Task: estimate the DFT-HSE06 result for La3N2Se in C2/m.
Answer: density of states within about 0.4 eV of the Fermi level 0.194 states/eV per atom

Q: What does AM05 give for TaSnGe2 in Pmc2_1?
A: The volume is 21.7 Å³ per atom.

Task: estimate the DFT (LDA) result for ScTlF6 in R-3 (at 10 GPa).
Answer: lowest optical phonon at the zone centre (negative if imaginary) 19.23 cm⁻¹

Task: estimate the DFT-HSE06 result for NaBrF2 in P6_3/mmc.
Answer: theoretical band gap 3.29 eV

Task: estimate the PBEsol+D3 result for AlInBP3 in Cm (+2.4% uniaxial strain along [010], other dimensions held).
Answer: energy relative to the unstrained cell 5.167 meV/atom and uniaxial stress, positive in tension 3.635 GPa

Task: estimate the DFT-HSE06 result for IrLaPoO6 in P312.
Answer: theoretical band gap 1.17 eV

Task: estimate the DFT-HSE06 result for HgLi2SiS3Se in Cm.
Answer: volume 21.4 Å³ per atom

Q: What does DFT-PBEsol give for Ag3Ru in P-6m2?
A: The elastic Debye temperature is 286.3 K.

Task: estimate the DFT-PBEsol result for AlNi2Pd in P4/mmm (-1% uniaxial strain along [001]) (remark: without LO-TO splitting).
Answer: top optical phonon 309 cm⁻¹

Task: estimate the DFT-r2SCAN result for PbSr3O4 in Amm2 (+1.5% biaxial strain in the (100) plane).
Answer: volume 17.8 Å³ per atom

Task: estimate the SevenNet-0 (machine-learned potential) result for BaSrCoPdN in Imma (remark: doubtful: the cell and its end members may not have kept one structure).
Answer: energy of mixing from Sr2CoPdN and Ba2CoPdN in the P4/mmm structure 9.291 meV/atom

Q: What does G0W0+BSE give for AlNaGeO4 in I-4 (on the lattice of NaGaGeO4)?
A: The binding energy of the lowest direct exciton is 1.301 eV, the energy of the lowest bright exciton is 6.864 eV and the refractive index at 589 nm with excitons is 1.577.